## interstitial O near the a-HfO2/a-SiO2 interface, 1.8 Å into the amorphous HfO2 from interface 2, bonded to 4 Hf at charge +2, bonded to 2 Hf + 1 Si at charge -2
TASK results
remark: one site in one model; includes a wider rearrangement of the stack; the defect moves or rebonds away from this site; not converged with the cell's size; the same calculation in HSE06 missed its lab check
(+2/0) charge transition level above the a-HfO2 VBM: 0.50 eV